homogeneous gas reaction of RuCl4 with N2O yielding RuOCl4 and N2 by transfer of an oxygen atom / ωB97X-D3(BJ) / interatomic distance R(Ru-O) of the newly created bond in the first product 1.59 Å / Mayer bond order (MBO) of the newly formed Ru–O bond in the first product 1.93 / Hirshfeld charge q(Ru) in the first product 0.69 e
gas-phase conversion of RuF5 to Ru(CH3CH2O)F4 via protonolysis by CH3CH2OH with release of HF / ωB97X-D3(BJ) / interatomic distance R(Ru-O) of the newly created bond in the first product 1.79 Å / Mayer bond order (MBO) of the newly formed Ru–O bond in the first product 1.19 / Hirshfeld charge q(Ru) in the first product 0.96 e / d(H–F) of the new bond in the second product 0.93 Å / Mayer bond order (MBO) of the newly formed H–F bond in the second product 0.97
product complex of the gas-phase ligand exchange Ru(acac)2(CO)2 + SiH(CH3)3 → RuH(acac)(CO)2 + Si(CH3)3(OC(CH3)(CHC(CH3)(O))), singlet; acac: acetylacetonate / ωB97X-D3(BJ) / Ru–O separation for the bond that undergoes scission in the reaction 2.24 Å / Mayer bond order of the Ru–O bond broken in the reaction 0.14 / Si–H separation for the bond that undergoes scission in the reaction 3.03 Å / Mayer bond order of the Si–H bond broken in the reaction 0.02 / r(Ru–H) for the bond made in the reaction 1.58 Å / Mayer bond order of the Ru–H bond formed in the reaction 0.88